Task: estimate the PBEsol on HSE06 geometries result for Ru on Zr's site in monoclinic ZrO2 (P21/c) (charge 0, spin 1, about C1 symmetry, nucleus: Zr with 7 O at 2.06 to 2.30 Å, 3.34 Å from the atom with the most spin).
Answer: Voronoi atomic spin population ρ 0.003 electrons

Q: What does r2SCAN on HSE06 geometries give for a Cd substitutional on Mg in magnesium oxide MgO (Fm-3m, No. 225) (charge +1, spin 1/2, about D2h symmetry, nucleus: Cd with 6 O at 2.14 to 2.22 Å, part of the defect, 2.14 Å from the atom with the most spin) (remark: the isotropic part lacks core polarization)?
A: The ¹¹¹Cd isotropic hyperfine coupling constant is 336 MHz and the anisotropic ¹¹¹Cd hyperfine coupling constant b (A∥ = a + 2b) is 57.1 MHz.

Task: estimate the r2SCAN+rVV10//rev-vdW-DF2 result for the cyclo[CH(SiH3)CHCHCHCH]* → cyclo[CH(SiH2)CHCHCHCH]* + H* step on ZrSi2(021) (Si termination, axes c < a < b) (remark: the same calculation in rev-vdW-DF2 missed its lab check; the barrier may be too low, as DFT didn't follow the whole path).
Answer: forward barrier E_a,fwd, referenced to the adsorbed reactant 0.62 eV and transition-state level on the energy profile, with the gas-phase reactant as zero -0.92 eV

Task: estimate the HISS result for a C dangling bond (backed by three Si, a C adatom over a second-layer C) with added OH near the interface of SiO2 on the polar faces of 4H-SiC (0.4 Å into the amorphous SiO2 from interface 1, the Si face, (0001), of 4H-SiC against SiO2) (remark: one site in one model; the site was built around H, so may be tight; a lower structure may be missing; the defect moves or rebonds away from this site; its depth differs with its charge; not checked against measurements).
Answer: OH binding energy (positive = bound) vs. the free radical, charge state +1 before and after 2.23 eV and binding energy (positive if bound) relative to a free OH radical (Fermi level at the VBM of 4H-SiC) 3.50 eV